We ran HSE06 hybrid DFT on Zr₈Pt₂AgAu (I4/mmm) (-2.4% biaxial strain in the (100) plane, other dimensions held) and found that its mean density of states in a window of roughly ±0.4 eV centred on EF is 0.437 states/eV per atom, its energy relative to the unstrained structure is 22.61 meV per atom and its average of the two in-plane principal stresses (tension taken as positive) is -7.750 GPa.